Relaxed structures from a DFT study of these cases:
- tetrakis(dimethylamido)hafnium adsorbed on a full inhibitor layer of CF3C2H4SH (bound by CF3C2H4SH + OH* → C3H4SF3* + H2O; 3.3 per nm²) on amorphous HfO2 with 6.7 OH per nm²
- the reaction Hf(NMe2)4 → HfC8H24N4(H)* (in which the surface's O-H bond parts, with what it took from the surface in brackets; Hf(NMe2)4 = tetrakis(dimethylamido)hafnium) at a full inhibitor layer of CF3C2H4SH (bound by CF3C2H4SH + OH* → C3H4SF3* + H2O; 3.3 per nm²) on amorphous HfO2 with 6.7 OH per nm²
- the reaction O-H* + Hf(NMe2)4 → O-Hf(NMe2)3* + HNMe2 (Hf(NMe2)4 = tetrakis(dimethylamido)hafnium) at a full inhibitor layer of CF3C2H4SH (bound by CF3C2H4SH + OH* → C3H4SF3* + H2O; 3.3 per nm²) on amorphous HfO2 with 6.7 OH per nm²
- the reaction [C3H4F3S]* + Hf(NMe2)4 → NMe2* + [C3H4F3S]Hf(NMe2)3 (Hf(NMe2)4 = tetrakis(dimethylamido)hafnium) at a full inhibitor layer of CF3C2H4SH (bound by CF3C2H4SH + OH* → C3H4SF3* + H2O; 3.3 per nm²) on amorphous HfO2 with 6.7 OH per nm²
- tetrakis(dimethylamido)hafnium adsorbed on a full inhibitor layer of CF3C2H4SH (bound by CF3C2H4SH + OH* → C3H4SF3* + H2O; 3.3 per nm²), less one molecule per cell, on amorphous HfO2 with 6.7 OH per nm²
- the reaction O-H* + Hf(NMe2)4 → O-Hf(NMe2)3* + HNMe2 (Hf(NMe2)4 = tetrakis(dimethylamido)hafnium) at a full inhibitor layer of CF3C2H4SH (bound by CF3C2H4SH + OH* → C3H4SF3* + H2O; 3.3 per nm²), less one molecule per cell, on amorphous HfO2 with 6.7 OH per nm²
- the reaction [C3H4F3S]* + Hf(NMe2)4 → NMe2* + [C3H4F3S]Hf(NMe2)3* (Hf(NMe2)4 = tetrakis(dimethylamido)hafnium) at a full inhibitor layer of CF3C2H4SH (bound by CF3C2H4SH + OH* → C3H4SF3* + H2O; 3.3 per nm²), less one molecule per cell, on amorphous HfO2 with 6.7 OH per nm²
- the reaction Hf(NMe2)4 → HfC8H24N4(H)* (in which the surface's O-H bond parts, with what it took from the surface in brackets; Hf(NMe2)4 = tetrakis(dimethylamido)hafnium) at a full inhibitor layer of CF3C2H4SH (bound by CF3C2H4SH + OH* → C3H4SF3* + H2O; 3.3 per nm²), less one molecule per cell, on amorphous HfO2 with 6.7 OH per nm²

They can include metastable forms and reference structures, such as a clean host or a free molecule. Learned potentials proposed many of the starting structures, and made any amorphous part.

A slab (C9F9H23Hf28O60S3), relaxed in r2SCAN+rVV10 with the first 49 atoms held:
132
Lattice="11.0452 0 0 -0.3012 10.8186 0 0 0 30" pbc="T T F"
H 3.936 6.808 6
O 4.147 7.473 6.655
H 0.503 1.544 7.021
H 2.618 3.776 7.005
O 1.034 0.885 7.479
O 1.971 3.436 7.627
H 6.892 8.544 7.691
O 1.544 9.102 7.87
O 9.528 8.735 8.066
Hf 3.057 7.979 8.209
H 4.377 10.627 8.22
O 2.018 6.307 8.3
O 4.565 9.685 8.312
O 6.901 8.257 8.61
Hf -0.088 9.996 8.559
O 10.165 4.413 8.75
Hf 2.333 1.742 8.914
O 4.261 1.958 8.916
Hf 1.026 4.792 8.981
H 6.879 6.044 8.958
O 9.872 0.572 9.287
O 6.962 5.309 9.578
O 7.571 2.533 9.751
Hf 8.725 8.243 9.782
O 1.72 0.124 9.932
Hf 5.617 9.168 10.042
O 1.548 3.061 10.13
Hf 8.717 4.309 10.109
O 3.958 7.954 10.117
Hf 5.618 2.347 10.356
O 9.403 6.454 10.389
O 10.53 9.066 10.431
O 5.564 0.263 10.567
Hf 8.797 1.012 10.78
O 7.66 9.826 10.836
O 0.983 5.385 10.872
O 5.046 4.194 10.951
O 6.887 7.56 10.973
O 9.74 2.813 11.216
Hf 6.206 5.764 11.69
O 1.466 8.172 11.661
Hf 0.733 10.249 11.7
Hf -0.152 6.857 11.828
Hf 0.517 3.438 11.92
O 7.726 4.499 11.956
O 4.279 2.079 12.061
O 6.846 1.814 12.203
Hf 3.387 7.977 12.179
O 5.192 9.052 12.168
O 9.971 0.189 12.257
O 1.009 1.498 12.355
O 4.178 6.15 12.355
O 10.275 5.032 12.607
O 2.803 10.187 12.588
Hf 5.132 0.317 12.68
Hf 7.377 8.715 12.738
Hf 4.022 3.962 12.806
O 9.394 8.117 12.8
O 2.04 4.132 13.185
O 6.822 6.868 13.4
O 6.662 10.449 13.541
Hf 7.384 3.184 13.592
O 5.775 4.388 13.619
O 0.426 9.891 13.709
O 0.395 6.846 13.906
Hf 10.777 1.075 13.988
O -0.022 3.144 14.247
O 8.842 1.805 14.275
O 3.041 8.07 14.263
O 3.782 2.76 14.528
O 4.422 0.154 14.643
Hf 10.279 5.12 14.589
Hf 10.131 8.609 14.744
Hf 2.227 10.085 14.733
O 8.273 4.737 14.832
O 7.892 8.698 14.921
O 1.574 1.16 15.053
O 6.466 1.932 15.052
Hf 1.927 3.314 15.149
Hf 7.883 0.266 15.152
H 4.894 7.511 15.19
Hf 7.496 6.661 15.273
O 9.572 10.534 15.326
O 3.3 5.211 15.403
Hf 1.895 6.823 15.408
O 9.516 6.826 15.609
O 0.825 5.038 15.845
O 5.473 7.069 15.837
O 0.911 8.592 15.828
Hf 4.615 1.705 15.997
H 6.3 3.573 16.504
O 5.379 3.584 16.789
O 2.88 2.677 16.939
Hf 4.504 5.496 16.925
H 8.017 3.847 17.239
O 3.025 7.104 17.169
S 3.086 10.415 17.216
F 10.341 2.957 17.278
H 1.128 0.376 17.418
S 6.761 0.459 17.41
H 3.181 8.028 17.436
H 3.017 3.281 17.7
H 9.902 5.496 17.737
S 7.05 5.99 17.778
H 7.348 9.096 17.803
H 5.585 9.084 17.888
C 8.022 4.481 18.128
C 1.551 10.81 18.137
H 1.034 8.715 18.167
C 6.48 9.622 18.199
F 9.803 9.925 18.235
C 10.32 3.575 18.497
O 3.594 4.781 18.535
C 9.468 4.817 18.474
H 2.088 0.786 18.843
F 0.555 3.85 18.808
C 1.021 9.568 18.846
H 7.53 3.942 18.936
H 2.919 5.231 19.045
C 10.637 9.721 19.284
F 9.881 2.661 19.374
H 9.544 5.293 19.453
H 1.62 9.326 19.727
C 6.601 9.664 19.715
F 10.19 8.607 19.91
H 7.328 10.413 20.036
F 5.065 0.311 20.109
H 6.945 8.689 20.07
F 4.367 8.999 20.131
F 10.448 10.749 20.131
C 5.303 9.937 20.424
F 5.467 9.917 21.759

A slab (C17F9H47Hf29N4O60S3), relaxed in r2SCAN+rVV10 with the first 49 atoms held:
169
Lattice="11.0452 0 0 -0.3012 10.8186 0 0 0 32.5" pbc="T T F"
H 3.936 6.808 6
O 4.147 7.473 6.655
H 0.503 1.544 7.021
H 2.618 3.776 7.005
O 1.034 0.885 7.479
O 1.971 3.436 7.627
H 6.892 8.544 7.691
O 1.544 9.102 7.869
O 9.528 8.735 8.066
Hf 3.057 7.979 8.209
H 4.377 10.627 8.22
O 2.018 6.307 8.3
O 4.565 9.685 8.312
O 6.901 8.257 8.61
Hf -0.088 9.996 8.559
O 10.165 4.413 8.75
Hf 2.333 1.742 8.914
O 4.261 1.958 8.916
Hf 1.026 4.792 8.981
H 6.879 6.044 8.958
O 9.872 0.572 9.287
O 6.962 5.309 9.578
O 7.571 2.533 9.751
Hf 8.725 8.243 9.782
O 1.72 0.124 9.932
Hf 5.617 9.168 10.042
O 1.548 3.061 10.13
Hf 8.717 4.309 10.109
O 3.958 7.954 10.117
Hf 5.618 2.347 10.356
O 9.403 6.454 10.389
O 10.53 9.066 10.431
O 5.564 0.263 10.567
Hf 8.797 1.012 10.78
O 7.66 9.826 10.836
O 0.983 5.385 10.872
O 5.046 4.194 10.951
O 6.887 7.56 10.973
O 9.74 2.813 11.216
Hf 6.206 5.764 11.69
O 1.466 8.172 11.661
Hf 0.733 10.249 11.7
Hf -0.152 6.857 11.828
Hf 0.517 3.438 11.92
O 7.726 4.499 11.956
O 4.279 2.079 12.061
O 6.846 1.814 12.203
Hf 3.387 7.977 12.179
O 5.192 9.052 12.168
O 9.972 0.185 12.254
O 1.013 1.495 12.358
O 4.18 6.151 12.362
O 10.274 5.035 12.59
O 2.805 10.182 12.595
Hf 5.127 0.317 12.699
Hf 7.377 8.713 12.739
Hf 4.027 3.962 12.797
O 9.394 8.114 12.801
O 2.049 4.144 13.167
O 6.821 6.864 13.391
O 6.665 10.447 13.548
Hf 7.38 3.186 13.594
O 5.774 4.391 13.619
O 0.429 9.888 13.709
O 0.401 6.844 13.907
Hf 10.772 1.068 13.984
O -0.023 3.148 14.214
O 8.84 1.803 14.278
O 3.038 8.058 14.276
O 3.794 2.799 14.56
Hf 10.28 5.133 14.569
O 4.41 0.179 14.657
Hf 10.133 8.604 14.744
Hf 2.239 10.098 14.728
O 8.289 4.74 14.791
O 7.884 8.678 14.923
O 6.467 1.926 15.047
O 1.546 1.153 15.062
Hf 1.907 3.332 15.12
H 4.878 7.304 15.139
Hf 7.874 0.276 15.156
Hf 7.504 6.628 15.254
O 9.561 10.528 15.332
Hf 1.897 6.815 15.428
O 3.256 5.185 15.458
O 9.522 6.821 15.605
O 5.469 6.91 15.805
O 0.904 8.594 15.838
O 0.789 5.021 15.856
Hf 4.671 1.816 16.034
Hf 4.568 5.351 16.94
O 2.734 2.715 16.953
O 5.223 3.532 16.988
H 7.862 3.715 16.995
F 10.138 2.47 17.143
O 2.97 7.058 17.215
S 3.063 10.426 17.247
H 1.041 0.243 17.38
H 2.15 2.093 17.397
S 6.772 0.365 17.457
H 3.133 7.977 17.487
H 7.277 8.939 17.47
H 9.993 5.023 17.641
H 5.531 8.968 17.684
S 7.133 5.867 17.751
C 7.969 4.253 17.935
C 6.465 9.432 18.004
H 0.886 8.673 18.128
C 1.481 10.738 18.116
C 9.43 4.396 18.337
C 10.092 3.045 18.374
F 9.741 10.023 18.514
H 7.431 3.688 18.694
H 1.937 0.721 18.843
F 0.329 3.105 18.803
C 0.983 9.494 18.84
O 3.964 5.342 18.95
H 3.339 6.087 18.946
H 5.277 3.385 19.089
H 4.113 1.396 19.158
F 9.453 2.183 19.183
H 9.527 4.841 19.331
C 10.672 9.723 19.447
H 3.015 2.748 19.493
H 1.403 5.163 19.491
C 6.7 9.232 19.498
H 7.2 8.272 19.65
H 1.669 9.2 19.638
H 0.908 6.835 19.792
C 3.872 2.187 19.873
F 4.625 8.17 19.909
H 7.343 10.01 19.913
H 6.573 1.67 19.995
N 5.012 3.111 20.043
F 10.218 8.63 20.102
F 4.708 10.305 20.245
C 1.222 5.901 20.276
C 5.44 9.175 20.31
F 10.669 10.736 20.34
H 6.91 5.717 20.423
C 6.168 2.433 20.664
H 3.624 1.743 20.835
H 6.947 3.163 20.889
H 0.358 5.549 20.866
Hf 4.109 4.952 21.11
N 2.393 6.077 21.105
C 6.952 5.945 21.495
H 5.851 1.963 21.592
H 7.305 6.981 21.586
F 5.701 8.966 21.618
H 1.819 7.983 21.82
H 7.721 5.302 21.953
H 1.392 3.857 22.091
N 5.661 5.759 22.123
C 2.142 6.998 22.192
H 1.909 2.23 22.569
N 3.424 3.719 22.603
C 2.046 3.306 22.768
H 3.048 7.162 22.783
H 1.356 6.632 22.871
H 4.243 1.909 23.368
H 5.312 3.326 23.443
C 4.274 3 23.529
C 5.674 6.161 23.513
H 5.872 7.236 23.62
H 1.696 3.482 23.797
H 4.716 5.938 23.986
H 6.455 5.625 24.073
H 3.954 3.169 24.569

A slab (C15F9H40Hf29N3O60S3), relaxed in r2SCAN+rVV10 with the first 49 atoms held:
159
Lattice="11.0452 0 0 -0.3012 10.8186 0 0 0 32.5" pbc="T T F"
H 3.936 6.808 6
O 4.147 7.473 6.655
H 0.503 1.544 7.021
H 2.618 3.776 7.005
O 1.034 0.885 7.479
O 1.971 3.436 7.627
H 6.892 8.544 7.691
O 1.544 9.102 7.869
O 9.528 8.735 8.066
Hf 3.057 7.979 8.209
H 4.377 10.627 8.22
O 2.018 6.307 8.3
O 4.565 9.685 8.312
O 6.901 8.257 8.61
Hf -0.088 9.996 8.559
O 10.165 4.413 8.75
Hf 2.333 1.742 8.914
O 4.261 1.958 8.916
Hf 1.026 4.792 8.981
H 6.879 6.044 8.958
O 9.872 0.572 9.287
O 6.962 5.309 9.578
O 7.571 2.533 9.751
Hf 8.725 8.243 9.782
O 1.72 0.124 9.932
Hf 5.617 9.168 10.042
O 1.548 3.061 10.13
Hf 8.717 4.309 10.109
O 3.958 7.954 10.117
Hf 5.618 2.347 10.356
O 9.403 6.454 10.389
O 10.53 9.066 10.431
O 5.564 0.263 10.567
Hf 8.797 1.012 10.78
O 7.66 9.826 10.836
O 0.983 5.385 10.872
O 5.046 4.194 10.951
O 6.887 7.56 10.973
O 9.74 2.813 11.216
Hf 6.206 5.764 11.69
O 1.466 8.172 11.661
Hf 0.733 10.249 11.7
Hf -0.152 6.857 11.828
Hf 0.517 3.438 11.92
O 7.726 4.499 11.956
O 4.279 2.079 12.061
O 6.846 1.814 12.203
Hf 3.387 7.977 12.179
O 5.192 9.052 12.168
O 9.958 0.199 12.264
O 1.005 1.499 12.355
O 4.184 6.148 12.371
O 10.276 5.039 12.592
O 2.793 10.183 12.585
Hf 5.16 0.327 12.713
Hf 7.381 8.695 12.732
Hf 4.031 3.954 12.808
O 9.401 8.113 12.8
O 2.054 4.118 13.188
O 6.823 6.853 13.397
O 6.698 10.428 13.51
Hf 7.377 3.167 13.603
O 5.77 4.38 13.661
O 0.415 9.913 13.703
O 0.411 6.835 13.904
Hf 10.768 1.081 13.99
O -0.027 3.155 14.212
O 8.84 1.811 14.317
O 3.015 8.073 14.278
O 4.405 0.114 14.649
O 3.812 2.822 14.608
Hf 10.272 5.118 14.572
Hf 10.122 8.621 14.741
Hf 2.221 10.092 14.72
O 8.288 4.735 14.791
O 6.417 1.798 14.897
O 7.881 8.682 14.93
Hf 7.869 0.243 15.146
O 1.559 1.198 15.069
Hf 1.909 3.333 15.14
H 4.874 7.121 15.114
Hf 7.513 6.623 15.269
O 9.569 10.533 15.334
O 3.251 5.313 15.416
Hf 1.853 6.826 15.398
O 9.536 6.825 15.6
O 5.466 6.79 15.811
O 0.886 8.637 15.806
O 0.791 5.019 15.855
Hf 4.7 1.71 16.033
Hf 4.732 4.982 16.74
O 5.583 3.269 16.908
O 2.962 2.953 16.954
H 8.031 3.675 17.122
F 10.406 2.713 17.175
H 1.003 0.453 17.318
S 2.981 10.495 17.267
S 6.76 0.327 17.439
O 2.529 7.304 17.408
H 7.272 8.894 17.451
H 10.027 5.26 17.635
H 2.765 8.244 17.568
H 5.527 8.92 17.649
S 7.135 5.802 17.726
H 2.661 2.938 17.871
C 8.11 4.29 18.017
H 3.101 6.67 17.964
C 6.456 9.389 17.976
C 1.696 0.106 18.084
H 0.721 8.884 18.112
C 10.367 3.324 18.395
C 9.561 4.592 18.363
O 3.919 5.491 18.446
F 9.623 10.339 18.507
F 0.611 3.541 18.744
H 1.887 0.924 18.781
H 7.624 3.749 18.829
C 0.841 9.709 18.815
F 9.877 2.423 19.257
H 9.647 5.063 19.345
H 4.014 1.36 19.442
C 10.533 9.944 19.422
H 5.183 2.666 19.526
C 6.679 9.208 19.479
H 7.329 8.347 19.648
H 1.513 9.393 19.618
H 1.251 5.692 19.728
F 4.772 7.832 19.771
H 7.164 10.078 19.923
F 10.044 8.808 19.98
C 4.388 2.164 20.092
C 5.421 8.937 20.25
F 4.53 9.94 20.195
F 10.846 0.056 20.396
Hf 3.957 5.035 20.386
H 7.052 6.227 20.393
N 3.342 3.1 20.474
H 0.959 7.232 20.547
C 1.241 6.183 20.707
H 1.809 1.663 20.754
H 4.851 1.682 20.966
C 2.313 2.484 21.281
H 7.759 4.914 21.346
H 0.439 5.716 21.301
C 6.975 5.689 21.339
N 2.531 6.067 21.36
N 5.662 5.111 21.49
F 5.671 8.698 21.549
H 1.552 3.217 21.552
H 2.725 2.058 22.211
H 7.205 6.389 22.155
H 2.394 7.868 22.452
C 2.587 6.796 22.607
H 6.293 3.519 22.749
C 5.565 4.343 22.722
H 4.567 3.902 22.837
H 3.573 6.697 23.062
H 1.837 6.43 23.323
H 5.747 4.976 23.603

A slab (C17F9H47Hf29N4O60S3), relaxed in r2SCAN+rVV10 with the first 49 atoms held:
169
Lattice="11.0452 0 0 -0.3012 10.8186 0 0 0 32.5" pbc="T T F"
H 3.936 6.808 6
O 4.147 7.473 6.655
H 0.503 1.544 7.021
H 2.618 3.776 7.005
O 1.034 0.885 7.479
O 1.971 3.436 7.627
H 6.892 8.544 7.691
O 1.544 9.102 7.869
O 9.528 8.735 8.066
Hf 3.057 7.979 8.209
H 4.377 10.627 8.22
O 2.018 6.307 8.3
O 4.565 9.685 8.312
O 6.901 8.257 8.61
Hf -0.088 9.996 8.559
O 10.165 4.413 8.75
Hf 2.333 1.742 8.914
O 4.261 1.958 8.916
Hf 1.026 4.792 8.981
H 6.879 6.044 8.958
O 9.872 0.572 9.287
O 6.962 5.309 9.578
O 7.571 2.533 9.751
Hf 8.725 8.243 9.782
O 1.72 0.124 9.932
Hf 5.617 9.168 10.042
O 1.548 3.061 10.13
Hf 8.717 4.309 10.109
O 3.958 7.954 10.117
Hf 5.618 2.347 10.356
O 9.403 6.454 10.389
O 10.53 9.066 10.431
O 5.564 0.263 10.567
Hf 8.797 1.012 10.78
O 7.66 9.826 10.836
O 0.983 5.385 10.872
O 5.046 4.194 10.951
O 6.887 7.56 10.973
O 9.74 2.813 11.216
Hf 6.206 5.764 11.69
O 1.466 8.172 11.661
Hf 0.733 10.249 11.7
Hf -0.152 6.857 11.828
Hf 0.517 3.438 11.92
O 7.726 4.499 11.956
O 4.279 2.079 12.061
O 6.846 1.814 12.203
Hf 3.387 7.977 12.179
O 5.192 9.052 12.168
O 9.987 0.193 12.249
O 1.021 1.504 12.357
O 4.18 6.153 12.359
O 10.272 5.035 12.604
O 2.806 10.185 12.593
Hf 5.134 0.316 12.679
Hf 7.372 8.708 12.74
Hf 4.02 3.959 12.798
O 9.39 8.118 12.794
O 2.042 4.158 13.196
O 6.81 6.866 13.41
O 6.663 10.449 13.529
Hf 7.392 3.187 13.578
O 5.773 4.382 13.606
O 0.433 9.895 13.708
O 0.383 6.851 13.914
Hf 10.795 1.083 13.99
O 8.853 1.805 14.246
O -0.012 3.154 14.237
O 3.025 8.068 14.271
O 3.775 2.776 14.53
O 4.422 0.169 14.643
Hf 10.258 5.126 14.588
Hf 10.127 8.604 14.739
Hf 2.226 10.092 14.73
O 8.255 4.743 14.833
O 7.887 8.705 14.919
O 6.477 1.94 15.038
Hf 7.904 0.265 15.128
O 1.579 1.167 15.07
Hf 1.932 3.349 15.163
H 4.882 7.505 15.247
Hf 7.471 6.664 15.292
O 9.582 10.536 15.323
Hf 1.881 6.825 15.426
O 3.244 5.212 15.514
O 9.498 6.832 15.611
O 0.896 8.606 15.836
O 0.778 5.041 15.866
O 5.468 7.074 15.893
Hf 4.639 1.731 15.988
H 6.22 3.715 16.246
O 5.363 3.653 16.684
O 2.902 2.691 16.951
F 9.979 2.692 16.963
H 7.838 3.744 17.129
Hf 4.456 5.523 17.067
O 2.979 7.161 17.198
S 3.101 10.442 17.233
S 6.813 0.467 17.377
H 1.22 0.596 17.403
H 3.135 8.101 17.41
H 9.867 5.249 17.623
H 5.763 9.016 17.642
H 3.031 3.243 17.744
S 7.055 5.925 17.791
C 7.929 4.345 18.032
C 1.892 0.139 18.13
H 0.797 8.96 18.065
C 10.124 3.233 18.208
H 7.431 9.229 18.211
C 6.43 9.663 18.213
C 9.406 4.549 18.324
F 0.408 3.34 18.401
F 9.772 10.48 18.442
O 3.706 4.854 18.724
H 7.444 3.804 18.844
H 1.167 5.619 18.806
C 0.948 9.754 18.8
H 2.183 0.899 18.857
H 4.612 1.385 18.934
H 5.254 3.03 18.916
F 9.66 2.331 19.081
H 9.561 4.932 19.333
H 0.291 7.043 19.415
C 10.649 10.082 19.385
C 4.983 2.206 19.574
F 4.81 7.77 19.611
H 1.581 9.379 19.607
C 5.92 9.85 19.63
H 4.968 10.381 19.618
C 0.923 6.197 19.697
H 2.704 7.159 19.67
H 5.91 1.833 20.04
F 10.087 9.009 19.995
H 6.624 10.426 20.234
F 11.016 0.239 20.312
N 2.168 6.625 20.349
C 5.664 8.553 20.329
H 0.374 5.567 20.397
N 4.004 2.605 20.546
F 6.773 7.835 20.545
H 1.044 2.699 20.555
H 6.305 4.288 20.607
Hf 3.424 4.588 20.744
H 3.304 0.632 20.902
H 1.168 8.241 21.328
C 3.726 1.503 21.439
C 0.813 3.123 21.533
H 10.861 3.593 21.472
C 1.894 7.449 21.533
F 5.077 8.757 21.528
C 6.285 4.787 21.578
H 7.05 5.576 21.558
N 4.968 5.338 21.844
H 4.644 1.145 21.934
H 2.821 7.895 21.89
N 1.843 4.047 21.953
H 3.018 1.796 22.212
H 0.717 2.282 22.236
H 6.582 4.045 22.335
H 1.477 6.814 22.314
C 4.959 6.047 23.105
H 5.726 6.832 23.124
C 1.653 4.426 23.336
H 3.999 6.534 23.283
H 0.689 4.937 23.502
H 2.447 5.091 23.682
H 1.657 3.544 23.995
H 5.157 5.374 23.955

A slab (C9F9H23Hf28O60S3), relaxed in r2SCAN+rVV10 with the first 49 atoms held:
132
Lattice="11.0452 0 0 -0.3012 10.8186 0 0 0 30" pbc="T T F"
H 3.936 6.808 6
O 4.147 7.473 6.655
H 0.503 1.544 7.021
H 2.618 3.776 7.005
O 1.034 0.885 7.479
O 1.971 3.436 7.627
H 6.892 8.544 7.691
O 1.544 9.102 7.87
O 9.528 8.735 8.066
Hf 3.057 7.979 8.209
H 4.377 10.627 8.22
O 2.018 6.307 8.3
O 4.565 9.685 8.312
O 6.901 8.257 8.61
Hf -0.088 9.996 8.559
O 10.165 4.413 8.75
Hf 2.333 1.742 8.914
O 4.261 1.958 8.916
Hf 1.026 4.792 8.981
H 6.879 6.044 8.958
O 9.872 0.572 9.287
O 6.962 5.309 9.578
O 7.571 2.533 9.751
Hf 8.725 8.243 9.782
O 1.72 0.124 9.932
Hf 5.617 9.168 10.042
O 1.548 3.061 10.13
Hf 8.717 4.309 10.109
O 3.958 7.954 10.117
Hf 5.618 2.347 10.356
O 9.403 6.454 10.389
O 10.53 9.066 10.431
O 5.564 0.263 10.567
Hf 8.797 1.012 10.78
O 7.66 9.826 10.836
O 0.983 5.385 10.872
O 5.046 4.194 10.951
O 6.887 7.56 10.973
O 9.74 2.813 11.216
Hf 6.206 5.764 11.69
O 1.466 8.172 11.661
Hf 0.733 10.249 11.7
Hf -0.152 6.857 11.828
Hf 0.517 3.438 11.92
O 7.726 4.499 11.956
O 4.279 2.079 12.061
O 6.846 1.814 12.203
Hf 3.387 7.977 12.179
O 5.192 9.052 12.168
O 9.97 0.19 12.261
O 1.008 1.499 12.36
O 4.179 6.151 12.357
O 10.278 5.034 12.608
O 2.801 10.186 12.588
Hf 5.136 0.318 12.682
Hf 7.378 8.715 12.736
Hf 4.019 3.964 12.8
O 9.395 8.116 12.797
O 2.036 4.136 13.185
O 6.818 6.869 13.4
O 6.664 10.446 13.539
Hf 7.378 3.181 13.595
O 5.773 4.387 13.614
O 0.425 9.895 13.71
O 0.392 6.853 13.911
Hf 10.782 1.073 13.995
O 8.84 1.793 14.275
O -0.026 3.145 14.251
O 3.034 8.072 14.265
O 3.776 2.769 14.526
O 4.422 0.154 14.638
Hf 10.279 5.123 14.589
Hf 10.137 8.604 14.743
Hf 2.227 10.085 14.734
O 8.275 4.736 14.824
O 7.899 8.701 14.918
O 6.449 1.908 15.027
O 1.574 1.162 15.066
Hf 1.923 3.323 15.149
Hf 7.895 0.255 15.151
H 4.906 7.559 15.233
Hf 7.495 6.653 15.267
O 3.296 5.217 15.409
Hf 1.891 6.833 15.422
O 9.581 10.532 15.35
O 9.513 6.826 15.61
O 0.822 5.041 15.848
O 0.91 8.604 15.835
O 5.487 7.088 15.856
Hf 4.613 1.718 15.983
H 6.311 3.568 16.653
O 5.357 3.596 16.777
O 2.871 2.683 16.942
Hf 4.504 5.51 16.925
H 8.043 3.816 17.209
O 3.027 7.108 17.17
S 3.14 10.407 17.201
F 10.361 2.929 17.266
S 6.855 0.676 17.419
H 3.162 8.024 17.47
H 1.383 0.734 17.575
H 3.018 3.31 17.685
H 9.921 5.46 17.777
S 7.06 5.954 17.758
H 8.124 8.814 17.751
C 8.029 4.441 18.106
C 1.622 10.796 18.143
H 1.03 9.88 18.162
H 8.943 10.29 18.28
C 10.318 3.521 18.497
O 3.594 4.787 18.538
C 9.468 4.765 18.488
C 8.169 9.564 18.543
H 5.999 9.525 18.701
C 6.818 10.244 18.724
F 0.546 3.781 18.841
H 7.52 3.894 18.899
H 2.933 5.262 19.045
F 9.86 2.581 19.344
C 2.173 0.495 19.55
H 2.751 1.421 19.538
H 9.526 5.221 19.478
F 9.732 8.108 19.541
H 6.775 10.779 19.674
C 8.645 8.872 19.794
H 1.209 0.711 20.018
F 3.908 10.266 20.215
F 7.713 8.07 20.337
F 2.093 9.09 20.349
C 2.581 10.344 20.461
F 9.002 9.76 20.745
F 2.452 10.706 21.751
